First-principles data

| Crystal | Space group | Method | Remark | Result |
|---|---|---|---|---|
| ZnO | P63mc | r2SCAN with spin–orbit coupling | The undoped crystal's own electrons and holes change the coefficient by 10 μV/K or more up to 10¹⁸ per cm³ at 900 K, and the second set's often at heavier doping and lower temperature too. Those values hang on the gap, and on giving electrons and holes the same relaxation time. r2SCAN usually makes a gap too narrow. HSE06 gives these bands a gap of 2.45 eV | undoped conductivity over relaxation time (a, 600 K) 8.9e-05 ×10¹⁸ per Ω m s; undoped conductivity over relaxation time (c, 600 K) 8.8e-05 ×10¹⁸ per Ω m s |
| Ba3SbBO3 | P63/mmc | r2SCAN with spin–orbit coupling | - | undoped conductivity over relaxation time (c, 900 K) 0.00033 ×10¹⁸ per Ω m s |
| FeAs4 | C2/m, monoclinic | HSE06 with spin–orbit coupling | - | undoped conductivity over relaxation time (600 K) 0.010 ×10¹⁸ per Ω m s; undoped conductivity over relaxation time (900 K) 0.18 ×10¹⁸ per Ω m s |
| Li2CeP2 | P-3m1, trigonal | HSE06 with spin–orbit coupling | The electrons are so heavy that they may hop rather than move in bands, which the calculation assumes | undoped conductivity over relaxation time (900 K) 0.0062 ×10¹⁸ per Ω m s |
| Ca2Mg2CuP3 | P63/mmc | r2SCAN with spin–orbit coupling | The undoped crystal's own electrons and holes change the coefficient by 10 μV/K or more up to 10¹⁹ per cm³ at 900 K, and the second set's often at heavier doping and lower temperature too. Those values hang on the gap, and on giving electrons and holes the same relaxation time. r2SCAN usually makes a gap too narrow. HSE06 gives these bands a gap of 1.15 eV | undoped conductivity over relaxation time (600 K) 0.0080 ×10¹⁸ per Ω m s; undoped conductivity over relaxation time (900 K) 0.15 ×10¹⁸ per Ω m s |
| CaSb4Te7 | P-3m1, trigonal | HSE06 with spin–orbit coupling | - | undoped conductivity over relaxation time (c, 300 K) 0.0033 ×10¹⁸ per Ω m s; undoped conductivity over relaxation time (c, 600 K) 0.037 ×10¹⁸ per Ω m s |
| LaCuOS | P4/nmm, tetragonal | r2SCAN with spin–orbit coupling | - | undoped conductivity over relaxation time (a, 900 K) 8e-05 ×10¹⁸ per Ω m s; undoped conductivity over relaxation time (c, 900 K) 6.3e-06 ×10¹⁸ per Ω m s |
| Nb2FePtSn2 | I-42d, tetragonal | HSE06 with spin–orbit coupling | - | undoped conductivity over relaxation time (a, 600 K) 0.00049 ×10¹⁸ per Ω m s; undoped conductivity over relaxation time (a, 900 K) 0.026 ×10¹⁸ per Ω m s; undoped conductivity over relaxation time (c, 600 K) 0.00035 ×10¹⁸ per Ω m s; undoped conductivity over relaxation time (c, 900 K) 0.016 ×10¹⁸ per Ω m s |
| ordered W0.5Mo0.5S2 | P-3m1, trigonal | HSE06 with spin–orbit coupling | - | undoped conductivity over relaxation time (600 K) 1.7e-05 ×10¹⁸ per Ω m s |
| AlAsS3 | C2/m, monoclinic | HSE06 with spin–orbit coupling | - | undoped conductivity over relaxation time (best conducting, 900 K) 0.00028 ×10¹⁸ per Ω m s; undoped conductivity over relaxation time (second, 900 K) 2.2e-05 ×10¹⁸ per Ω m s; undoped conductivity over relaxation time (third, 900 K) 9.5e-06 ×10¹⁸ per Ω m s |
| Ba2YInSe5 | Cmc21 | HSE06 with spin–orbit coupling | - | undoped conductivity over relaxation time (900 K) 2.9e-05 ×10¹⁸ per Ω m s |
| ordered Sn0.8Ge0.2Te0.8Se0.2 | R3m, rhombohedral | HSE06 with spin–orbit coupling | - | undoped conductivity over relaxation time (c, 300 K) 0.052 ×10¹⁸ per Ω m s; undoped conductivity over relaxation time (c, 600 K) 0.64 ×10¹⁸ per Ω m s; undoped conductivity over relaxation time (c, 900 K) 2.2 ×10¹⁸ per Ω m s |
| PtGeS3 | C2/m | HSE06 with spin–orbit coupling | - | undoped conductivity over relaxation time (best conducting, 900 K) 2.3e-05 ×10¹⁸ per Ω m s; undoped conductivity over relaxation time (second, 900 K) 1.6e-05 ×10¹⁸ per Ω m s; undoped conductivity over relaxation time (third, 900 K) 1.6e-05 ×10¹⁸ per Ω m s |
| La2Zr2O5Se2 | I4/mmm | r2SCAN with spin–orbit coupling | - | undoped conductivity over relaxation time (a, 900 K) 2.7e-05 ×10¹⁸ per Ω m s; undoped conductivity over relaxation time (c, 900 K) 1.5e-07 ×10¹⁸ per Ω m s |
| ordered W0.25Mo0.75Se2 | P-6m2, hexagonal | r2SCAN with spin–orbit coupling | The undoped crystal's own electrons and holes change the coefficient by 10 μV/K or more up to 10¹⁸ per cm³ at 900 K, and the second set's often at heavier doping and lower temperature too. Those values hang on the gap, and on giving electrons and holes the same relaxation time. r2SCAN usually makes a gap too narrow | undoped conductivity over relaxation time (a, 600 K) 0.00096 ×10¹⁸ per Ω m s; undoped conductivity over relaxation time (c, 600 K) 0.00025 ×10¹⁸ per Ω m s |
| BaAsS2 | P21/c, monoclinic | HSE06 with spin–orbit coupling | - | undoped conductivity over relaxation time (best conducting, 900 K) 0.00010 ×10¹⁸ per Ω m s; undoped conductivity over relaxation time (second, 900 K) 4.8e-05 ×10¹⁸ per Ω m s; undoped conductivity over relaxation time (third, 900 K) 2e-05 ×10¹⁸ per Ω m s |